Computed values

KNb4O5F (P4/mmm), r2SCAN structure
functional: r²SCAN
mean Fermi velocity: 4.72 ×10⁵ m/s

atomic H adsorbed on Ru(0001) precovered with 7.9 Cl per nm², 1.02 nm² cell
functional: r²SCAN+rVV10//rev-vdW-DF2
remark: the same calculation in rev-vdW-DF2 missed its lab check on clean surfaces
formation energy (against H2(g)): -0.11 eV
change in adsorption energy from the clean surface (positive if weaker): 0.62 eV

the gas-phase dissociative ionization e⁻ + HfCp2Br → HfCpBr⁺ + Cp + 2 e⁻
functional: PBE0-D3(BJ)//ωB97X-D3(BJ)
remark: not checked against measurements
thermochemical threshold energy at 0 K: 10.96 eV

a-SiO₂ with an OH site density of 4.1 sites/nm², reaction O-H* + Ru(EtCp)2 → O-Ru(EtCp)* + EtCpH (Ru(EtCp)2 = bis(ethylcyclopentadienyl)ruthenium) at a full inhibitor layer of dichlorodimethylsilane (bound by SiMe2Cl2 + H* → SiC2H6Cl* + HCl; 2.8 per nm²), less one molecule per cell,, in-plane cell area 1.45 nm²
functional: ωB97M-V//r²SCAN+rVV10
remark: not checked against measurements; one patch of a glass that a learned potential made; the slab has a lower form
transition-state energy (relative to the separated reactants): 1.76 eV
activation barrier (from the adsorbed state): 2.75 eV
reaction energy (from the separated reactants to the adsorbed products): 1.06 eV
reaction energy (from the separated reactants to the separated products): 1.89 eV

2-cation-layer CeO₂(100) slab (fluorite, Fm-3m) in vacuum, bare surfaces
functional: r²SCAN+rVV10
remark: not checked against measurements; it may have no barrier to the lower form; only metastable
mean bond length of O bound to 2 cations (at the face with the higher vacuum level): 2.16 Å
mean Bader charge of O bound to 2 cations (at the face with the higher vacuum level): -1.11 e
mean bond length of O bound to 4 cations (at the face with the higher vacuum level): 2.36 Å
mean Bader charge of O bound to 4 cations (at the face with the higher vacuum level): -1.20 e

InGaZnO₄ (P2/m), H interstitial adjacent to an O interstitial (Hᵢ–Oᵢ), cation-ordered structure, total magnetic moment 1 μB for q = 0 and 0 μB for q = -1
functional: HISS
remark: one charge is never the lowest (negative U); this method missed its lab check
transition level above valence band (0/-1): 1.87 eV
transition level below conduction band (0/-1): 2.17 eV

monoclinic ZrO₂ (P2₁/c), diffusion of O-site Cl via O vacancies, path: the lowest for long-range travel within one plane, charge +3
functional: r²SCAN
remark: a rival form or path lies close; not checked against measurements
lowest principal value of the saddle's elastic dipole less the ground state's orientation average (positive if it expands the crystal): -16.1 eV
middle principal value of the saddle's elastic dipole less the ground state's orientation average (positive if it expands the crystal): -5.7 eV
highest principal value of the saddle's elastic dipole less the ground state's orientation average (positive if it expands the crystal): 10.7 eV

ligand-exchange pathway from WF₆ + BCl₃ to WClF₅ + BCl₂F in the gas phase
functional: ωB97M-V//ωB97X-D3(BJ)
remark: not checked against measurements
transition-state enthalpy at 298 K (relative to the separated reactants, singlet path, step 2 of 2): 59.2 kJ/mol

anatase-phase TiO₂, (101) film, 0% epitaxial strain, I41/amd structure
functional: r²SCAN+rVV10
remark: not checked against measurements
strain energy relative to the stress-free cell: 0.0 meV per formula unit
mean in-plane stress (positive if tensile): 0.0 GPa

gas-phase reaction ReMe(CO)5 → ReMe(CO)4 + CO
functional: PBE0-D3(BJ)
Re-C distance to the leaving ligand in the reactant: 1.990 Å
total Wiberg-Mayer bond order to the leaving ligand: 0.81
relaxed force constant of the bond that breaks: 266 N/m
Bader charge on the leaving ligand in the reactant: -0.18 e
electronic dissociation energy to unrelaxed fragments: 228 kJ/mol

amorphous Si3N4 with 4.3 NH2 and 4.3 NH per nm², reaction N-H* + MoCl5 → N-MoCl4* + HCl at a full inhibitor layer of benzenethiol (bound by PhSH + NH2* → C6H5S* + NH3; 3.4 per nm²), 1.16 nm² cell
functional: rev-vdW-DF2//r²SCAN+rVV10
remark: not checked against measurements; its edge-sharing tetrahedra may be unusually reactive; one patch of a glass that a learned potential made; the slab has a lower form
transition-state energy (relative to the separated reactants): 2.01 eV
activation barrier (from the adsorbed state): 2.55 eV
shift of the transition-state energy by the inhibitor (inhibited less uninhibited surface, each at its best site): 2.85 eV
reaction energy (from the separated reactants to the adsorbed products): 1.80 eV
reaction energy (from the separated reactants to the separated products): 1.34 eV

amorphous Si₅₂N₅₆H₁₆ (a model of Si-rich SiN:H at 13 at.% H concentration), reaction Si-Si + HF → Si-F + H-Si of one molecule with one Si-Si bond, at one 2.56 Å bond picked for a low transition state, with the attacked Si bonded to 1 H, 2 N and 1 Si, and the leaving Si to 1 N and 3 Si at angles of 89°, 118° and 126° to the bond, in the product
functional: r²SCAN+rVV10
remark: the glass is a bond-switching model
distance from the attacked Si to the leaving Si: 3.59 Å
distance from the attacked Si to the molecule's F: 1.61 Å
distance from the molecule's F to the transferred H: 2.12 Å
distance from the leaving Si to the transferred H: 1.48 Å

4H-SiC (P63mc), O on C's site, 4H polytype, hexagonal (h) C site, charge +1, 1 unpaired electron, no free-carrier scattering, 1e20 defects/cm³
functional: HSE06 (partly with r²SCAN force constants) + T-matrix and Boltzmann transport
remark: the same calculation in r2SCAN missed its lab check on dopants that give free carriers; the defect's scattering is probably a little low; leaves out scattering by the defect's spin or reorientation; from a small supercell, whose images affect the defect strongly
mean phonon-defect scattering rate (2 THz): 0.35 ns⁻¹
mean phonon-defect scattering rate (3 THz): 2.1 ns⁻¹
mean phonon-defect scattering rate (4 THz): 9.1 ns⁻¹
mean phonon-defect scattering rate (6 THz): 150 ns⁻¹
mean phonon-defect scattering rate (8 THz): 130 ns⁻¹
mean phonon-defect scattering rate (12 THz): 86 ns⁻¹

bare Mo(110), MoO2Cl2 adsorbed on a full inhibitor layer of butylphosphonic acid (bound by BuPO3H2 → PC4H10O3* + ½ H2; 5.9 per nm²), less one molecule per cell,, 1.54 nm² cell
functional: rev-vdW-DF2//r²SCAN+rVV10
remark: not checked against measurements; the adsorbed precursor has a lower state, perhaps behind a barrier; the adsorbed precursor is ionized, so this holds only at about one per cell; the reference layer relaxed to a lower form
molecular adsorption energy (negative if bound): -0.96 eV

W (Im3̄m)
functional: r²SCAN
remark: not checked against measurements
squared Drude plasma energy: 56.2 eV²

GaN (P6₃mc), Ti on Ga's site at the I1 stacking fault on (0001), defect charge of +1
functional: HSE06 on r²SCAN geometries
remark: not checked against measurements
segregation energy (on the site nearest the fault plane, negative if bound, from the side of the polar fault on which the guest's energy is lower): 0.031 eV
segregation energy (on the lowest site near the fault, negative if bound, from the side of the polar fault on which the guest's energy is lower): 0.001 eV